DFT results

Within PBEsol (partly with r2SCAN force constants) + T-matrix and Boltzmann transport, zirconium-site tin in m-zirconia (uncharged defects, mean over crystal directions) (remark: the same calculation in r2SCAN missed its lab check; the host's anharmonic force constants fit less well than usual) is found to have a n_defect for a 10% reduction in κ_L at 300 K of 1.9e+20 cm^-3.

Within PBEsol (partly with r2SCAN force constants) + T-matrix and Boltzmann transport, Y on Ge's site in rutile GeO2 in P42/mnm (charge -1, no free-carrier scattering, averaged over directions) (remark: the same calculation in r2SCAN missed its lab check on dopants that give free carriers; the defect's scattering is probably a little low; rough, as an atom is too loosely held to be harmonic) is found to have a n_defect for a 10% reduction in κ_L at 300 K of 3.3e+19 cm^-3 and a n_defect for a 50% reduction in κ_L at 300 K of 4.9e+20 cm^-3.

Within r2SCAN + T-matrix and Boltzmann transport, boron-site lanthanum in c-boron nitride (neutral charge state) (remark: this method missed its lab check) is found to have a n_defect for a 10% reduction in κ_L at 300 K of 2.2e+18 cm^-3 and a n_defect for a 50% reduction in κ_L at 300 K of 3.6e+19 cm^-3.

The oxygen interstitial in wurtzite aluminum nitride in P6_3mc (+1 charge state with 1 unpaired spin, without phonon-carrier scattering, isotropic average) was studied in HSE06 (partly with r2SCAN force constants) + T-matrix and Boltzmann transport (remark: the same calculation in r2SCAN missed its lab check on dopants that give free carriers; the defect's scattering is probably a little low; leaves out scattering by the defect's spin or reorientation), where its n_defect for a 10% reduction in κ_L at 300 K equals 7.6e+18 cm^-3 and its n_defect for a 50% reduction in κ_L at 300 K equals 1.3e+20 cm^-3.

Cd on Si's site in 3C-SiC in F-43m (charge -2, no free-carrier scattering) was studied in HSE06 (partly with r2SCAN force constants) + T-matrix and Boltzmann transport (remark: the same calculation in r2SCAN missed its lab check on dopants that give free carriers; the defect's scattering is probably a little low; may not be converged in the phonon mesh; from a small supercell, whose images affect the defect strongly), where its n_defect for a 10% reduction in κ_L at 300 K equals 1.7e+18 cm^-3 and its n_defect for a 50% reduction in κ_L at 300 K equals 5e+19 cm^-3.

Tin-site niobium in rutile tin dioxide in P4_2/mnm (charge state +1, free-carrier scattering neglected, directionally averaged) was studied in HSE06 (partly with r2SCAN force constants) + T-matrix and Boltzmann transport (remark: the same calculation in r2SCAN missed its lab check on dopants that give free carriers; the defect's scattering is probably a little low; the change in the bonds probably reaches beyond the atoms calculated), where its n_defect for a 10% reduction in κ_L at 300 K equals 6.8e+19 cm^-3.

Within HSE06 (partly with r2SCAN force constants) + T-matrix and Boltzmann transport, interstitial Fe in C in Fd-3m (neutral, 2 unpaired electrons) (remark: the same calculation in r2SCAN missed its lab check; leaves out scattering by the defect's spin or reorientation; from a small supercell, whose images affect the defect strongly) is found to have a n_defect for a 10% reduction in κ_L at 300 K of 8e+17 cm^-3 and a n_defect for a 50% reduction in κ_L at 300 K of 1e+19 cm^-3.

Within HSE06 (partly with r2SCAN force constants) + T-matrix and Boltzmann transport, Pd on Al's site in α-Al2O3 in R-3c (charge +1, no free-carrier scattering, averaged over directions) (remark: the same calculation in r2SCAN missed its lab check on dopants that give free carriers; the defect's scattering is probably a little low) is found to have a n_defect for a 10% reduction in κ_L at 300 K of 4e+19 cm^-3 and a n_defect for a 50% reduction in κ_L at 300 K of 6.4e+20 cm^-3.

A vacancy on the In sublattice of ZB indium phosphide (charge state -3, free-carrier scattering neglected) was studied in r2SCAN + T-matrix and Boltzmann transport (remark: this method missed its lab check on dopants that give free carriers; the defect's scattering is probably a little low; the change in the bonds probably reaches beyond the atoms calculated; a lower structure may have been missed; this charge state may not be the stable one), where its n_defect for a 10% reduction in κ_L at 300 K equals 1.1e+18 cm^-3 and its n_defect for a 50% reduction in κ_L at 300 K equals 1.6e+19 cm^-3.

Within r2SCAN + T-matrix and Boltzmann transport, Cl on As's site in zinc-blende GaAs in F-43m (charge +2, no free-carrier scattering) (remark: this method missed its lab check on dopants that give free carriers; the defect's scattering is probably a little low; rough, as a distortion around the defect is nearly unstable) is found to have a n_defect for a 10% reduction in κ_L at 300 K of 4.2e+18 cm^-3 and a n_defect for a 50% reduction in κ_L at 300 K of 7.7e+19 cm^-3.

Magnesium-site sodium in rocksalt magnesium oxide (charge state -1, free-carrier scattering neglected) was studied in PBEsol (partly with r2SCAN force constants) + T-matrix and Boltzmann transport (remark: the same calculation in r2SCAN missed its lab check on dopants that give free carriers; the defect's scattering is probably a little low), where its n_defect for a 10% reduction in κ_L at 300 K equals 1.5e+20 cm^-3.

Within PBEsol (partly with r2SCAN force constants) + T-matrix and Boltzmann transport, gallium-site silver in wurtzite gallium nitride in P6_3mc (charge state -2, free-carrier scattering neglected, directionally averaged) (remark: the same calculation in r2SCAN missed its lab check on dopants that give free carriers; the defect's scattering is probably a little low) is found to have a n_defect for a 10% reduction in κ_L at 300 K of 2.9e+18 cm^-3 and a n_defect for a 50% reduction in κ_L at 300 K of 5.4e+19 cm^-3.